1. Cd5S2Se3 (#160), (11-20) facet, 4.2 Å slab: DFT (PBEsol) E_surf 0.31 J m-2
2. Cu2InSn (Pmmn), (100) surface, 8.2 Å film: DFT-LDA work function 4.47 eV